First-principles data

[r2SCAN+rVV10] Sc₃In₂Te₆ (space group No. 12) (remark: metallic, and in good metals electrons carry most of the heat): bulk over shear modulus = 1.54, longitudinal sound speed = 3.49 km/s, transverse sound speed = 2.06 km/s, mean sound speed = 2.28 km/s, Debye temperature = 217 K, minimum lattice thermal conductivity = 0.43 W/(m K)
[r²SCAN] Fe₂NiPt₈ (space group No. 12): nearest neighbours (Fe–Pt) = 2.64 Å, nearest neighbours (Ni–Pt) = 2.66 Å